First-principles data

| Crystal | Symmetry | Case | Theory | Remark | Result |
|---|---|---|---|---|---|
| the sublimation Cu2(C11H23N2O)2(s) → Cu2(C11H23N2O)2(g) (C11H23N2O has SMILES CC(C)N=C([N-]C(C)C)OC(C)(C)C) | - | molecular crystal, space group Pbca, 4 formula units per primitive cell | rev-vdW-DF2 | this method missed its lab check on differences between like compounds | zero-point energy change on sublimation -4.9 kJ/mol |
| conversion of adsorbed AlH(CH₃)₂Cl and adsorbed Rh(CO)₂ into adsorbed Rh(CH₃)(CO)₂ and adsorbed AlH(CH₃)Cl on Al/Rh-terminated RhAl(110) | - | - | harmonic transition-state theory on optB88-vdW//rev-vdW-DF2 | the same calculation in rev-vdW-DF2 missed its lab check on barriers; a bond is so stretched that an adsorbate may be little more than its pieces; the barrier may be far too high, as the path may not begin at the reactant's lowest pose | lg(kf/s⁻¹) at 200 °C, site-normalised, unit coverages 0.2; lg(kf/s⁻¹) at 300 °C, site-normalised, unit coverages 2.3; lg(kf/s⁻¹) at 400 °C, site-normalised, unit coverages 3.8 |
| Al(CH₃)Cl₂(ads) → Al(CH₃)Cl(ads) + Cl(ads) on Al-terminated Al₃Ti(110) | - | - | r2SCAN+rVV10//rev-vdW-DF2 | this method puts whole depositions too far uphill | energy change of the surface reaction, each species adsorbed on its own 0.23 eV |
| the gas-phase dissociation Sn(iPr)(NMe2)3 → Sn(iPr)(NMe2)2 + NMe2 | - | - | ωB97M-V//ωB97X-D3(BJ) | not checked against measurements | bond cleavage energy at 0 K 2.53 eV |
| Er-doped antipolar orthorhombic Pbca Hf₀.₅Zr₀.₅O₂ with 6.25% Er on the cation sites and 1.56% charge-compensating O vacancies on the O sites | - | stress-free, Hf₁₅Zr₁₅Er₂O₆₃ SQS supercell, one configuration | r2SCAN+rVV10 | - | effective coordination number (ECN) of Er 6.4; average length of bonds to Er 2.246 Å; effective coordination number (ECN) of Hf 6.8; average length of bonds to Hf 2.133 Å; effective coordination number (ECN) of Zr 6.7; average length of bonds to Zr 2.146 Å |
| YF₃(010) | - | top Y atom (originally bonded to 8 F) carrying 3 H (the surface has 3 F fewer), 1.66 nm^2 surface supercell | r2SCAN+rVV10 | - | Y Bader charge 2.27 e; combined Bader charge of the ligands -1.98 e; Δz(Y), outward positive -0.09 Å; length of the shortest bond between Y and a surface atom 2.24 Å; CN of Y to the surface (remaining bonds, excluding ligands) 5 |
| Ni(CO)₂⁻ + N₂⁺ ion-pair channel of gas-phase Ni(CO)₂(N₂) under electron impact | - | - | PBE0-D3(BJ)//ωB97X-D3(BJ) | not checked against measurements; the double hybrid and the other functionals disagree | thermochemical onset at 0 K 15.70 eV |
| amorphous SiO₂ with 4.1 OH per 100 Å² of surface | - | reaction Ru(chd)(CO)3 → Ru(chd)(CO)2* + CO (Ru(chd)(CO)3 = tricarbonyl(1,3-cyclohexadiene)ruthenium), simulation cell cross-section 1.45 nm² | HSE06-D3(BJ)//r2SCAN+rVV10 | r2SCAN+rVV10 missed its lab check on barriers; a lower path may exist; one patch of a glass that a learned potential made; the slab has a lower form | activation barrier from the adsorbed state 1.83 eV; ΔETS (vs. separated reactants) 0.79 eV |
| ZrO₂ (polar orthorhombic Pca2₁) doped with Ca on 3.12% of the cation sublattice and charge-balanced by vacancies on 1.56% of O sites | - | (001)-oriented film at +3% biaxial strain, single Zr₃₁CaO₆₃ special quasirandom structure | GGA-PBEsol | not checked against measurements | a 5.417 Å; b 5.206 Å; lattice constant c 5.004 Å |
| ordered In₀.₂₅Al₀.₇₅P | No. 215 | Ag_Al, ordered phase of the alloy | r²SCAN | this charge state isn't settled | Q_Bader(Ag), q = 0 0.20 e |
| solid Al(C14H22N5)(Me)2 (C14H22N5 has SMILES Cc1cc(C)n(CC[N-]CCn2nc(C)cc2C)n1) | - | molecular solid crystallizing in P21/c, primitive cell containing 4 formula units | r2SCAN+rVV10//rev-vdW-DF2 | the same calculation in rev-vdW-DF2 missed its lab check on differences between like compounds | E_sub (no ZPE or thermal corrections) 151.7 kJ/mol; latent heat of sublimation at 298 K, estimated by subtracting 2RT from the static energy 146.8 kJ/mol |
| a-Al₂O₃ functionalized with OH at 7.2 groups/nm² | - | surface Al atom (bonded to 5 O, and to Cl of the adsorbate; 1.9 Å below the adsorbate-free surface's top heavy atom) beside intact adsorbed InCl3, areal coverage of 0.90 per square nanometer | HSE06 ΔSCF on r2SCAN+rVV10 geometries | its lab check passed, but had no case like this; one small patch, and a learned potential made the glass; the surface is metastable, as it has a lower form; its calibration, in a metal, may not carry over; a bond of the surface opens | Al 2p3/2 XPS binding energy referred to the vacuum level of the surface before adsorption and calibrated to a single measured peak 79.81 eV |
| Ir6 on S-deficient monolayer MoS₂ (freestanding, one S vacancy per 16 top S sites) | - | most stable three-dimensional or standing geometry | r2SCAN+rVV10 | - | minimum Ir–Ir distance within the cluster 2.42 Å; shortest distance to a surface S atom 2.25 Å; total Bader charge of the cluster 0.16 e; cluster-projected net spin moment, Hirshfeld scheme 1.7 Bohr magnetons; cluster/support interaction energy with the isolated cluster kept at its adsorbed geometry (positive for attraction) 10.66 eV |
| β-Ga₂O₃ | No. 12 | V_Ga-Al_Ga pair, charge -1, spin 1, on the Ga site with 4 O at a mean 1.84 Å and the Ga site with 4 O at a mean 1.84 Å, about C2h symmetry, nucleus: Ga with 6 O at 1.92 to 2.09 Å, 1.97 Å from the atom with the most spin, mean of 4 alike | PBEsol on HSE06 geometries | the isotropic part lacks core polarization | ⁶⁹Ga isotropic hyperfine coupling -46.6 MHz; b(⁶⁹Ga) (axial hf term, A∥ = a + 2b) 0.08 MHz |
| β-ZrF4(100) | - | reaction Zr* + PMe3(g) → Zr(PMe3)* at a top Zr atom (originally bonded to 6 F), 1.54 nm² cell | HSE06-D3(BJ)//r2SCAN+rVV10 | not checked against measurements | reaction energy for uptake of the ligand -1.72 eV |
| clean MgO(100) surface | - | etch step Br2(g) → Br (on 1 Mg) + Br (on 1 O) (Br2 breaking its Br-Br bond), supercell cross-section 1.41 nm² | RPBE//r2SCAN+rVV10 | not checked against measurements; the product is barely a minimum | Ea (reverse) 0.04 eV |